Calculated properties

non-crystalline SiO2 with 4.1 surface OH groups per square nanometer, reaction [C11H19O2]* + HfCp(NMe2)3 → NMe2* + [C11H19O2]Hf(C5H5)(NMe2)2 (HfCp(NMe2)3 = (cyclopentadienyl)tris(dimethylamido)hafnium) at a full inhibitor layer of 2,2,6,6-tetramethyl-3,5-heptanedione (enol) (bound by Hthd + OH* → C11H19O2* + H2O; 1.4 per nm²), 1.45 nm² supercell, gas pressure 10 Pa by transition-state theory on HSE06-D3(BJ)//r2SCAN+rVV10 (remark: not checked against measurements; from a constrained structure, not a true saddle; one patch of a glass that a learned potential made; the final products' energy is unknown; the reference layer relaxed to a lower form; the slab has a lower form; with estimated vibrations) => log10 of the net rate per site in s⁻¹, ignoring competing reactions (150 °C) -49.6, log10 of the net rate per site in s⁻¹, ignoring competing reactions (250 °C) -41.2, log10 of the net rate per site in s⁻¹, ignoring competing reactions (350 °C) -35.5
OH- and NH-terminated β-Si3N4(0001) (6.0 OH/nm², 6.0 NH/nm²), reaction Ru(dmbd)(CO)3 → Ru(dmbd)(CO)2* + CO (Ru(dmbd)(CO)3 = tricarbonyl(2,3-dimethylbutadiene)ruthenium), 1.50 nm² supercell, gas pressure 10 Pa by transition-state theory on ωB97M-V//r2SCAN+rVV10 (remark: r2SCAN+rVV10 missed its lab check on sticking probabilities; the slab has a lower form; with estimated vibrations) => log10 of the net rate per site in s⁻¹, ignoring competing reactions (150 °C) -10.7, log10 of the net rate per site in s⁻¹, ignoring competing reactions (250 °C) -8.8, log10 of the net rate per site in s⁻¹, ignoring competing reactions (350 °C) -7.6, log10 of the net rate per site in s⁻¹, ignoring competing reactions (450 °C) -6.6